## LaPt$_3$Al$_2$ (Cmcm, No. 63), (110) surface plane, thickness t = 19.0 Å
HSE results
density of states within about 0.2 eV of the Fermi energy: 0.390 states/eV per atom

## TiCu$_3$ (P6$_3$/mmc, No. 194), (0001) surface plane, thickness t = 8.3 Å
GGA-PBEsol results
density of states within about 0.2 eV of the Fermi energy: 1.173 states/eV per atom

## Rh$_8$Pd (I4/mmm, No. 139), (100) surface plane, thickness t = 8.0 Å
r2SCAN+rVV10 results
density of states within about 0.2 eV of the Fermi energy: 1.609 states/eV per atom

## Zr$_4$N$_5$ (I4/m, No. 87)
OFR2 results
density of states within about 0.2 eV of the Fermi energy: 0.198 states/eV per atom

## Cu3Sn (I4/mmm)
HSE results
density of states within about 0.2 eV of the Fermi energy: 0.184 states/eV per atom
mean magnitude of the group velocity on the Fermi surface: 11.74 10⁵ m/s

## SrRh2SiAs (I4mm)
MS-B86bl results
density of states within about 0.2 eV of the Fermi energy: 0.491 states/eV per atom

## Pt$_2$Cu (P6$_3$/mmc, No. 194), (0001) surface plane, thickness t = 19.7 Å
HSE results
remark: doubtful
density of states within about 0.2 eV of the Fermi energy: 0.559 states/eV per atom

## Mg$_2$Pd$_3$Sb, film, in (11$\bar{2}$0) orientation,, thickness ≈ 9 Å, indices referred to the ordered cell, Ca substituted for the outermost Mg
GGA-PBEsol results
density of states within about 0.2 eV of the Fermi energy: 0.417 states/eV per atom

## Au$_3$Ag (P6$_3$/mmc, No. 194), (0001) surface plane, thickness t = 7.2 Å
HSE results
density of states within about 0.2 eV of the Fermi energy: 0.330 states/eV per atom

## RuCoGaGe (F$\bar{4}$3m, No. 216), (110) surface plane, thickness t = 4.2 Å
r²SCAN results
density of states within about 0.2 eV of the Fermi energy: 0.614 states/eV per atom
spin polarisation in the vicinity of the Fermi level: -41.69 %
largest atomic spin magnetic moment: 1.427 Bohr magnetons

## La$_2$PtPd (R$\bar{3}$m, No. 166), (11$\bar{2}$0) surface plane, thickness t = 6.3 Å
r2SCAN+SOC results
density of states within about 0.2 eV of the Fermi energy: 0.624 states/eV per atom

## Ru$_2$PtNiAl$_4$ (P4/mmm, No. 123), (110) surface plane, thickness t = 8.5 Å
r²SCAN results
density of states within about 0.2 eV of the Fermi energy: 0.412 states/eV per atom

## InSn$_2$ (I4/mmm, No. 139), (001) surface plane, thickness t = 14.7 Å
GGA-PBEsol results
remark: doubtful
density of states within about 0.2 eV of the Fermi energy: 0.623 states/eV per atom

## PdCu$_3$ (I4/mmm, No. 139)
r2SCAN+SOC results
density of states within about 0.2 eV of the Fermi energy: 0.317 states/eV per atom
mean magnitude of the group velocity on the Fermi surface: 8.259 10⁵ m/s

## Ca$_2$LaAg$_2$Ge$_2$ (R$\bar{3}$m, No. 166), (11$\bar{2}$0) surface plane, thickness t = 11.4 Å
r²SCAN results
density of states within about 0.2 eV of the Fermi energy: 0.447 states/eV per atom

## MgLaIrGe2 (I-4m2), (100) surface, 6.2 Å film
r2SCAN+SOC results
density of states within about 0.2 eV of the Fermi energy: 0.640 states/eV per atom

## MgLa$_2$N$_2$ (I4/mmm, No. 139), (100) surface plane, thickness t = 9.3 Å
r²SCAN results
density of states within about 0.2 eV of the Fermi energy: 0.477 states/eV per atom

## W7Ag (Cmmm), (010) surface, 11.1 Å film
r2SCAN+rVV10+SOC results
density of states within about 0.2 eV of the Fermi energy: 0.661 states/eV per atom

## SrMgPd$_4$Sn$_2$ (R$\bar{3}$m, No. 166), (11$\bar{2}$0) surface plane, thickness t = 6.8 Å
GGA-PBEsol results
remark: doubtful
density of states within about 0.2 eV of the Fermi energy: 0.459 states/eV per atom

## PrCuSb$_2$ (P4/nmm, No. 129), (100) surface plane, thickness t = 6.5 Å
GGA-PBEsol results
density of states within about 0.2 eV of the Fermi energy: 2.007 states/eV per atom
spin polarisation in the vicinity of the Fermi level: 71.90 %
largest atomic spin magnetic moment: 2.028 Bohr magnetons

## LaRuIrGa$_2$ (I$\bar{4}$m2, No. 119), (100) surface plane, thickness t = 4.4 Å
r²SCAN results
density of states within about 0.2 eV of the Fermi energy: 0.687 states/eV per atom

## CrMnIrSi (F$\bar{4}$3m, No. 216)
GGA-PBEsol results
remark: doubtful
density of states within about 0.2 eV of the Fermi energy: 0.283 states/eV per atom
mean magnitude of the group velocity on the Fermi surface: 2.324 10⁵ m/s
spin polarisation in the vicinity of the Fermi level: 90.92 %
Hill shear modulus: 106.7 GPa
Young's modulus (Voigt–Reuss–Hill average): 279.0 GPa
elastic tensor component C$_{11}$: 342.7 GPa

## Ca$_2$MgRh$_3$ (P6$_3$/mmc, No. 194), (10$\bar{1}$0) surface plane, thickness t = 9.5 Å
BLYP results
density of states within about 0.2 eV of the Fermi energy: 0.753 states/eV per atom

## Hf6GaSb2 (P-62m)
optB86b-vdW results
density of states within about 0.2 eV of the Fermi energy: 0.329 states/eV per atom